Within r2SCAN+rVV10, a 180° domain wall on the (010) plane of Pca2_1 ZrO2 (with the tetragonal pattern kept and the polar layers in register) (remark: not checked against measurements) is found to have a wall energy of 330 mJ/m², a barrier for the whole wall to move one step (with oxygen crossing the cation plane) of 504.1 mJ/m², a change in polarization across the wall (with oxygen crossing the cation plane) of 132.8 μC/cm² and an expansion across the wall of 9 pm.